| compound | case | method | remark | result |
|---|---|---|---|---|
| Ge in place of one Ni atom in the top plane of the Ni-terminated δ-Ni2Si(100) surface | axes b < a < c | rev-vdW-DF2 | this method missed its lab check on pure metals; the clean slab may be magnetic | substitution energy of Ge for Ni relative to solid Ge and ferromagnetic bulk Ni -0.27 eV |
| Na at an Ta site in a-TaN | sample mean, one value per site | RPBE on r2SCAN geometries | not checked against measurements; a learned potential made the glass | ΔE_sub, reference: bulk Na, bulk Ta 1.36 eV |
| Cl in place of one Ti atom 4.0 Å below the Al-terminated Al3Ti(110) surface | Cl relaxes off the site | r2SCAN+rVV10 on rescaled rev-vdW-DF2 geometries | the same calculation in rev-vdW-DF2 missed its lab check on pure metals | substitution energy of Cl for Ti (Cl referenced to gas-phase HCl minus ½ H2, Ti to solid Ti) 3.49 eV |
| single Ti-for-Si substitution in the terminating Si plane of NbSi2(10-12) | - | BEEF-vdW on rescaled rev-vdW-DF2 geometries | the same calculation in rev-vdW-DF2 missed its lab check on pure metals | substitutional energy of Ti at the Si site (μ_Ti and μ_Si from the pure solids) 1.16 eV; segregation energy relative to the equivalent site 4.1 Å below the surface (negative if this site is favored) 0.16 eV |
| substitutional Ni at a site 4.0 Å below the Rh(110) surface | - | RPBE on rescaled rev-vdW-DF2 geometries | the same calculation in rev-vdW-DF2 missed its lab check on pure metals | formation energy of substitutional Ni with respect to elemental solid Rh and ferromagnetic bulk Ni 0.13 eV; segregation energy relative to the equivalent site 5.2 Å below the surface (negative if this site is favored) 0.01 eV |
| Mo-substituted Al3Ta(110) (Al-terminated, one Al → Mo, site depth 5.3 Å) | - | BEEF-vdW on rescaled rev-vdW-DF2 geometries | the same calculation in rev-vdW-DF2 missed its lab check on pure metals | substitutional energy of Mo at the Al site (μ_Mo and μ_Al from the pure solids) 1.58 eV |
| boron substituting for a single rhodium atom 3.3 Å beneath the silicon-terminated (011) surface of RhSi in the MnP structure | axis convention b < a < c, B relaxes away from the substitutional site | rev-vdW-DF2 | this method missed its lab check on pure metals | substitution energy of B for Rh (B referenced to gas-phase BH3 minus 3/2 H2, Rh to solid Rh) 2.37 eV |
| substitutional Si at a site 1.2 Å below the Cu(110) surface | - | BEEF-vdW on rescaled rev-vdW-DF2 geometries | the same calculation in rev-vdW-DF2 missed its lab check on pure metals | substitutional energy of Si at the Cu site (μ_Si and μ_Cu from the pure solids) -0.21 eV; segregation energy relative to the equivalent site 3.7 Å below the surface (negative if this site is favored) -0.07 eV |
| B in place of one Ti atom 0.6 Å below the Si/Ti-terminated C54-TiSi2(131) surface | axes a < b < c, B relaxes off the site | BEEF-vdW on rescaled rev-vdW-DF2 geometries | the same calculation in rev-vdW-DF2 missed its lab check on pure metals; metastable, as a structure with a displaced host atom lies over 1 eV lower | substitution energy of B for Ti (B referenced to gas-phase BH3 minus 3/2 H2, Ti to solid Ti) 2.78 eV |
| substitutional Si on the Co site 3.8 Å beneath the Co/Si-terminated (110) surface of CoSi2 | - | BEEF-vdW on rescaled rev-vdW-DF2 geometries | the same calculation in rev-vdW-DF2 missed its lab check on pure metals | substitution energy of Si for Co relative to solid Si and ferromagnetic bulk Co 1.87 eV |
| (112) slab of tetragonal MoSi2 with one Ti atom substituted at the Mo site 3.1 Å below its Si-terminated surface | - | RPBE on rescaled rev-vdW-DF2 geometries | the same calculation in rev-vdW-DF2 missed its lab check on pure metals | substitutional energy of Ti at the Mo site (μ_Ti and μ_Mo from the pure solids) 0.38 eV; segregation energy relative to the equivalent site 5.0 Å below the surface (negative if this site is favored) -0.08 eV |
| Al on Ti's site in amorphous Ti35Al15N50 | mean over sites | RPBE on r2SCAN geometries | not checked against measurements; a learned potential made the glass | ΔE_sub, reference: bulk Al, bulk Ti 1.07 eV |
| Si-terminated NiSi2(111) with one Ni atom 0.7 Å below the surface replaced by Al | - | RPBE on rescaled rev-vdW-DF2 geometries | the same calculation in rev-vdW-DF2 missed its lab check on pure metals | substitution energy of Al for Ni relative to solid Al and ferromagnetic bulk Ni 1.93 eV |
| one Cl dopant at a first-layer W lattice site of the W(110) slab | relaxed Cl position: off-site | rev-vdW-DF2 | this method missed its lab check on pure metals | substitution energy of Cl for W (Cl referenced to gas-phase HCl minus ½ H2, W to solid W) -0.59 eV; segregation energy relative to the equivalent site 4.4 Å below the surface (negative if this site is favored) -5.29 eV |
| Al-terminated θ-CuAl2(001) with one Cu atom 1.0 Å below the surface replaced by B | - | r2SCAN+rVV10 on rescaled rev-vdW-DF2 geometries | the same calculation in rev-vdW-DF2 missed its lab check on pure metals | substitution energy of B for Cu (B referenced to gas-phase BH3 minus 3/2 H2, Cu to solid Cu) 0.02 eV; segregation energy relative to the equivalent site 3.5 Å below the surface (negative if this site is favored) -0.43 eV |
| stepped Ir(211) with one Ir atom at a depth of 0.7 Å replaced by Sb | relaxed Sb position: off-site | RPBE on rescaled rev-vdW-DF2 geometries | the same calculation in rev-vdW-DF2 missed its lab check on pure metals; metastable, as the impurity lies lower away from the site | substitution energy of Sb for Ir (Sb referenced to gas-phase SbH3 minus 3/2 H2, Ir to solid Ir) -2.02 eV; segregation energy relative to the equivalent site 4.6 Å below the surface (negative if this site is favored) -2.43 eV |
| In in place of one Si atom 4.4 Å below the Co/Si-terminated CoSi(100) surface | - | rev-vdW-DF2 | this method missed its lab check on pure metals; the clean slab may be magnetic | substitution energy of In for Si (In referenced to gas-phase InH3 minus 3/2 H2, Si to solid Si) 0.50 eV |
| Mg_Co in CoAl(110) (Al/Co-terminated, site depth 2.1 Å) | - | rev-vdW-DF2 | this method missed its lab check on pure metals | substitution energy of Mg for Co relative to solid Mg and ferromagnetic bulk Co 1.54 eV; segregation energy relative to the equivalent site 4.1 Å below the surface (negative if this site is favored) -0.87 eV |
| stepped Mo(321) with one Mo atom at a depth of 0.7 Å replaced by Hf | - | RPBE on rescaled rev-vdW-DF2 geometries | the same calculation in rev-vdW-DF2 missed its lab check on pure metals | substitutional energy of Hf at the Mo site (μ_Hf and μ_Mo from the pure solids) -0.90 eV; segregation energy relative to the equivalent site 4.0 Å below the surface (negative if this site is favored) -0.53 eV |
| single W_Al defect in the first atomic layer of RhAl(110) (Al/Rh termination) | - | RPBE on rescaled rev-vdW-DF2 geometries | the same calculation in rev-vdW-DF2 missed its lab check on pure metals | substitutional energy of W at the Al site (μ_W and μ_Al from the pure solids) 2.95 eV; segregation energy relative to the equivalent site 4.3 Å below the surface (negative if this site is favored) -0.29 eV |
| Si-terminated Mo3Si(110) with one Mo atom 0.6 Å below the surface replaced by Ti | - | r2SCAN+rVV10 on rescaled rev-vdW-DF2 geometries | the same calculation in rev-vdW-DF2 missed its lab check on pure metals | substitutional energy of Ti at the Mo site (μ_Ti and μ_Mo from the pure solids) -1.16 eV; segregation energy relative to the equivalent site 4.1 Å below the surface (negative if this site is favored) -0.30 eV |
| substitutional Ti atom in the topmost atomic layer of the stepped Ru(10-15) surface | - | RPBE on rescaled rev-vdW-DF2 geometries | the same calculation in rev-vdW-DF2 missed its lab check on pure metals | substitutional energy of Ti at the Ru site (μ_Ti and μ_Ru from the pure solids) -1.46 eV; segregation energy relative to the equivalent site 3.9 Å below the surface (negative if this site is favored) -0.29 eV |
| (112) slab of tetragonal WSi2 with one As atom substituted at the W site 5.1 Å below its Si-terminated surface | - | RPBE on rescaled rev-vdW-DF2 geometries | the same calculation in rev-vdW-DF2 missed its lab check on pure metals | substitution energy of As for W (As referenced to gas-phase AsH3 minus 3/2 H2, W to solid W) 3.89 eV |
| one Mn dopant at a first-layer Ta lattice site of the Ta(110) slab | - | BEEF-vdW on rescaled rev-vdW-DF2 geometries | the same calculation in rev-vdW-DF2 missed its lab check on pure metals; a lower magnetic state may have been missed | formation energy of substitutional Mn with respect to an isolated Mn atom and elemental solid Ta -3.32 eV |